Calculated properties

formula & space group & functional & unit-cell parameter a [Å] & unit-cell edge length c [Å] \\
\hline
Cu$_2$Ni$_4$Sr$_2$P$_5$ & I4/mmm & DFT-PBE & 3.984 & 24.83 \\